wurtz-stannite AgCd2GaSe4; r2SCAN+rVV10; phonon free energy at 50 K: 23 meV atom⁻¹; phonon free energy at 100 K: 16 meV atom⁻¹; phonon free energy at 200 K: -11 meV atom⁻¹; phonon free energy at 298 K: -50 meV atom⁻¹; phonon free energy at 600 K: -211 meV atom⁻¹; phonon free energy at 1000 K: -485 meV atom⁻¹
AgMg2AlTe4 [I-42m, #121]; r2SCAN+rVV10; phonon free energy at 50 K: 27 meV atom⁻¹; phonon free energy at 100 K: 20 meV atom⁻¹; phonon free energy at 200 K: -5 meV atom⁻¹; phonon free energy at 298 K: -41 meV atom⁻¹; phonon free energy at 600 K: -195 meV atom⁻¹; phonon free energy at 1000 K: -458 meV atom⁻¹
Na6O(SO4)2 [Fm-3m, #225]; DFT (r2SCAN); phonon free energy at 50 K: 75 meV atom⁻¹; phonon free energy at 100 K: 73 meV atom⁻¹; phonon free energy at 200 K: 63 meV atom⁻¹; phonon free energy at 298 K: 45 meV atom⁻¹; phonon free energy at 600 K: -45 meV atom⁻¹; phonon free energy at 1000 K: -218 meV atom⁻¹
WMo3 [P2/m, #10]; DFT (r2SCAN); phonon free energy at 50 K: 35 meV atom⁻¹; phonon free energy at 100 K: 33 meV atom⁻¹; phonon free energy at 200 K: 18 meV atom⁻¹; phonon free energy at 298 K: -8 meV atom⁻¹; phonon free energy at 600 K: -128 meV atom⁻¹; phonon free energy at 1000 K: -347 meV atom⁻¹
ZnAl4As4Se [R3m, #160]; DFT (r2SCAN); phonon free energy at 50 K: 41 meV atom⁻¹; phonon free energy at 100 K: 38 meV atom⁻¹; phonon free energy at 200 K: 23 meV atom⁻¹; phonon free energy at 298 K: -2 meV atom⁻¹; phonon free energy at 600 K: -120 meV atom⁻¹; phonon free energy at 1000 K: -334 meV atom⁻¹
KSH [P21/m]; DFT (r2SCAN); phonon free energy at 50 K: 83 meV atom⁻¹; phonon free energy at 100 K: 79 meV atom⁻¹; phonon free energy at 200 K: 60 meV atom⁻¹; phonon free energy at 298 K: 31 meV atom⁻¹; phonon free energy at 600 K: -93 meV atom⁻¹; phonon free energy at 1000 K: -311 meV atom⁻¹
kawazulite (Bi2Te2Se); r2SCAN+rVV10; phonon free energy at 50 K: 15 meV atom⁻¹; phonon free energy at 100 K: 6 meV atom⁻¹; phonon free energy at 200 K: -27 meV atom⁻¹; phonon free energy at 298 K: -72 meV atom⁻¹; phonon free energy at 600 K: -254 meV atom⁻¹; phonon free energy at 1000 K: -556 meV atom⁻¹
BaAgScSe3 [P21/m, #11]; r2SCAN+rVV10; phonon free energy at 50 K: 23 meV atom⁻¹; phonon free energy at 100 K: 17 meV atom⁻¹; phonon free energy at 200 K: -8 meV atom⁻¹; phonon free energy at 298 K: -44 meV atom⁻¹; phonon free energy at 600 K: -200 meV atom⁻¹; phonon free energy at 1000 K: -466 meV atom⁻¹
RuAl2 [I4/mmm]; DFT (r2SCAN); phonon free energy at 50 K: 51 meV atom⁻¹; phonon free energy at 100 K: 50 meV atom⁻¹; phonon free energy at 200 K: 41 meV atom⁻¹; phonon free energy at 298 K: 23 meV atom⁻¹; phonon free energy at 600 K: -72 meV atom⁻¹; phonon free energy at 1000 K: -256 meV atom⁻¹
Ba3Sb2 [P-3m1, #164]; r2SCAN+rVV10; phonon free energy at 50 K: 12 meV atom⁻¹; phonon free energy at 100 K: 2 meV atom⁻¹; phonon free energy at 200 K: -34 meV atom⁻¹; phonon free energy at 298 K: -81 meV atom⁻¹; phonon free energy at 600 K: -273 meV atom⁻¹; phonon free energy at 1000 K: -587 meV atom⁻¹
Fr2VCl6 [I4/mmm, #139]; r2SCAN+U+rVV10; phonon free energy at 50 K: 26 meV atom⁻¹; phonon free energy at 100 K: 19 meV atom⁻¹; phonon free energy at 200 K: -6 meV atom⁻¹; phonon free energy at 298 K: -43 meV atom⁻¹; phonon free energy at 600 K: -198 meV atom⁻¹; phonon free energy at 1000 K: -464 meV atom⁻¹
Ti3O3N2 [Cmc21]; DFT (r2SCAN); phonon free energy at 50 K: 76 meV atom⁻¹; phonon free energy at 100 K: 75 meV atom⁻¹; phonon free energy at 200 K: 68 meV atom⁻¹; phonon free energy at 298 K: 56 meV atom⁻¹; phonon free energy at 600 K: -18 meV atom⁻¹; phonon free energy at 1000 K: -171 meV atom⁻¹
alpha-Sb2Te3; r2SCAN+rVV10; phonon free energy at 50 K: 15 meV atom⁻¹; phonon free energy at 100 K: 6 meV atom⁻¹; phonon free energy at 200 K: -26 meV atom⁻¹; phonon free energy at 298 K: -71 meV atom⁻¹; phonon free energy at 600 K: -252 meV atom⁻¹; phonon free energy at 1000 K: -552 meV atom⁻¹
Ba3Sn2MoO9 [C2/m, #12]; r2SCAN+U; phonon free energy at 50 K: 54 meV atom⁻¹; phonon free energy at 100 K: 52 meV atom⁻¹; phonon free energy at 200 K: 40 meV atom⁻¹; phonon free energy at 298 K: 20 meV atom⁻¹; phonon free energy at 600 K: -81 meV atom⁻¹; phonon free energy at 1000 K: -272 meV atom⁻¹
AgCuAl2O4 [P-6m2, #187]; DFT (r2SCAN); phonon free energy at 50 K: 75 meV atom⁻¹; phonon free energy at 100 K: 74 meV atom⁻¹; phonon free energy at 200 K: 66 meV atom⁻¹; phonon free energy at 298 K: 52 meV atom⁻¹; phonon free energy at 600 K: -25 meV atom⁻¹; phonon free energy at 1000 K: -181 meV atom⁻¹
PtP2S6 [C2]; r2SCAN+rVV10; phonon free energy at 50 K: 52 meV atom⁻¹; phonon free energy at 100 K: 50 meV atom⁻¹; phonon free energy at 200 K: 37 meV atom⁻¹; phonon free energy at 298 K: 16 meV atom⁻¹; phonon free energy at 600 K: -88 meV atom⁻¹; phonon free energy at 1000 K: -283 meV atom⁻¹
Ba2OI2 [Ibam, #72]; r2SCAN+rVV10; phonon free energy at 50 K: 21 meV atom⁻¹; phonon free energy at 100 K: 13 meV atom⁻¹; phonon free energy at 200 K: -18 meV atom⁻¹; phonon free energy at 298 K: -60 meV atom⁻¹; phonon free energy at 600 K: -232 meV atom⁻¹; phonon free energy at 1000 K: -520 meV atom⁻¹
Sr2GeTe2S2 [P21/m]; r2SCAN+rVV10; phonon free energy at 50 K: 26 meV atom⁻¹; phonon free energy at 100 K: 20 meV atom⁻¹; phonon free energy at 200 K: -6 meV atom⁻¹; phonon free energy at 298 K: -42 meV atom⁻¹; phonon free energy at 600 K: -196 meV atom⁻¹; phonon free energy at 1000 K: -461 meV atom⁻¹
SrMg5P4 [P-3m1, #164]; DFT (r2SCAN); phonon free energy at 50 K: 42 meV atom⁻¹; phonon free energy at 100 K: 40 meV atom⁻¹; phonon free energy at 200 K: 27 meV atom⁻¹; phonon free energy at 298 K: 4 meV atom⁻¹; phonon free energy at 600 K: -107 meV atom⁻¹; phonon free energy at 1000 K: -314 meV atom⁻¹
Mg2Cd2Te3Se [C2, #5]; r2SCAN+rVV10; phonon free energy at 50 K: 24 meV atom⁻¹; phonon free energy at 100 K: 17 meV atom⁻¹; phonon free energy at 200 K: -9 meV atom⁻¹; phonon free energy at 298 K: -47 meV atom⁻¹; phonon free energy at 600 K: -206 meV atom⁻¹; phonon free energy at 1000 K: -477 meV atom⁻¹
CuMoTeO6 [P21212, #18]; r2SCAN+rVV10; phonon free energy at 50 K: 67 meV atom⁻¹; phonon free energy at 100 K: 65 meV atom⁻¹; phonon free energy at 200 K: 54 meV atom⁻¹; phonon free energy at 298 K: 36 meV atom⁻¹; phonon free energy at 600 K: -56 meV atom⁻¹; phonon free energy at 1000 K: -233 meV atom⁻¹
PdAlCrO6 [P42nm, #102]; DFT (r2SCAN); phonon free energy at 50 K: 82 meV atom⁻¹; phonon free energy at 100 K: 82 meV atom⁻¹; phonon free energy at 200 K: 77 meV atom⁻¹; phonon free energy at 298 K: 67 meV atom⁻¹; phonon free energy at 600 K: 2 meV atom⁻¹; phonon free energy at 1000 K: -138 meV atom⁻¹
Y3O3S [R-3, #148]; DFT (r2SCAN); phonon free energy at 50 K: 53 meV atom⁻¹; phonon free energy at 100 K: 52 meV atom⁻¹; phonon free energy at 200 K: 42 meV atom⁻¹; phonon free energy at 298 K: 23 meV atom⁻¹; phonon free energy at 600 K: -73 meV atom⁻¹; phonon free energy at 1000 K: -258 meV atom⁻¹
Zn2CrV3O8 [R-3]; r2SCAN+U; phonon free energy at 50 K: 71 meV atom⁻¹; phonon free energy at 100 K: 70 meV atom⁻¹; phonon free energy at 200 K: 64 meV atom⁻¹; phonon free energy at 298 K: 50 meV atom⁻¹; phonon free energy at 600 K: -26 meV atom⁻¹; phonon free energy at 1000 K: -182 meV atom⁻¹
Na2H2P2O6·6H2O [C2/c, #15]; r2SCAN+rVV10; phonon free energy at 50 K: 187 meV atom⁻¹; phonon free energy at 100 K: 186 meV atom⁻¹; phonon free energy at 200 K: 180 meV atom⁻¹; phonon free energy at 298 K: 168 meV atom⁻¹; phonon free energy at 600 K: 108 meV atom⁻¹; phonon free energy at 1000 K: -13 meV atom⁻¹
1T-HfTe2; r2SCAN+rVV10; phonon free energy at 50 K: 18 meV atom⁻¹; phonon free energy at 100 K: 11 meV atom⁻¹; phonon free energy at 200 K: -17 meV atom⁻¹; phonon free energy at 298 K: -58 meV atom⁻¹; phonon free energy at 600 K: -226 meV atom⁻¹; phonon free energy at 1000 K: -509 meV atom⁻¹
NbCoGe [Pnma, #62]; DFT (r2SCAN); phonon free energy at 50 K: 38 meV atom⁻¹; phonon free energy at 100 K: 36 meV atom⁻¹; phonon free energy at 200 K: 22 meV atom⁻¹; phonon free energy at 298 K: -2 meV atom⁻¹; phonon free energy at 600 K: -118 meV atom⁻¹; phonon free energy at 1000 K: -330 meV atom⁻¹
Ba2Si [Fm-3m, #225]; DFT (r2SCAN); phonon free energy at 50 K: 16 meV atom⁻¹; phonon free energy at 100 K: 8 meV atom⁻¹; phonon free energy at 200 K: -24 meV atom⁻¹; phonon free energy at 298 K: -68 meV atom⁻¹; phonon free energy at 600 K: -247 meV atom⁻¹; phonon free energy at 1000 K: -545 meV atom⁻¹
Hf2ZrN4 [Cmcm, #63]; DFT (r2SCAN); phonon free energy at 50 K: 67 meV atom⁻¹; phonon free energy at 100 K: 65 meV atom⁻¹; phonon free energy at 200 K: 56 meV atom⁻¹; phonon free energy at 298 K: 39 meV atom⁻¹; phonon free energy at 600 K: -48 meV atom⁻¹; phonon free energy at 1000 K: -219 meV atom⁻¹
BiRuSe [P21/c, #14]; DFT (r2SCAN); phonon free energy at 50 K: 30 meV atom⁻¹; phonon free energy at 100 K: 26 meV atom⁻¹; phonon free energy at 200 K: 7 meV atom⁻¹; phonon free energy at 298 K: -23 meV atom⁻¹; phonon free energy at 600 K: -157 meV atom⁻¹; phonon free energy at 1000 K: -396 meV atom⁻¹
AgSO4·H2O [P-1]; r2SCAN+rVV10; phonon free energy at 50 K: 135 meV atom⁻¹; phonon free energy at 100 K: 133 meV atom⁻¹; phonon free energy at 200 K: 124 meV atom⁻¹; phonon free energy at 298 K: 110 meV atom⁻¹; phonon free energy at 600 K: 37 meV atom⁻¹; phonon free energy at 1000 K: -107 meV atom⁻¹
GeSi3 [P-4m2, #115]; DFT (r2SCAN); phonon free energy at 50 K: 56 meV atom⁻¹; phonon free energy at 100 K: 54 meV atom⁻¹; phonon free energy at 200 K: 44 meV atom⁻¹; phonon free energy at 298 K: 26 meV atom⁻¹; phonon free energy at 600 K: -69 meV atom⁻¹; phonon free energy at 1000 K: -251 meV atom⁻¹